r2SCAN+rVV10 predicts that the band of the antisymmetric C-H stretch of CH2 bonded to two C (mixed with the antisymmetric C-H stretch of CH2 bonded to C and Si; one mode per cell) at the reacting site before the step O-H* + O-Si(nPr)Cl2* → (O)2Si(nPr)Cl* + HCl (earlier: Si(nPr)Cl3 binds at O-H and loses Cl as HCl) on amorphous SiO$_2$ surface carrying 4.1 × 10¹⁴ OH/cm² (lateral cell size 1.5 nm²) (remark: one small patch, and a learned potential made the glass) has a mean length of the stretching bonds of 1.095 Å, a Cartesian force constant between the bond's two atoms (along the bond) of 29.2 eV/Å² and a share of the named motion in the band of 59 %. r2SCAN+rVV10 predicts that the band of the Si-N stretch of NH2 bonded to Si (3 modes per cell) at the reacting site after the step N-H* + MoO2Cl2 → N-MoO2Cl* + HCl on Si(100)-(2×1) with 0.5 ML NH$_2$ and 0.5 ML H (one of each on every dimer, NH$_2$ all on one side of the row) (lateral cell size 1.2 nm²) (remark: the product may have lower forms) has a mean length of the stretching bonds of 1.744 Å, a Cartesian force constant between the bond's two atoms (along the bond) of 19.8 eV/Å² and a share of the named motion in the band of 75 %. DFT-PBEsol predicts that the band of the symmetric N-H stretch of weakly hydrogen-bonded NH2 bonded to Hf and Si (2 modes per cell) at the reacting site after the step N-HfCl3* + N2H4 → N-HfCl2(NHNH2)* + HCl (earlier: HfCl4 binds at N-H and loses Cl as HCl) on β-Si3N4(0001) with 6.0 NH2 and 6.0 NH per nm² (1.5 nm² cell) (remark: the product may have lower forms) has a mean length of the stretching bonds of 1.030 Å.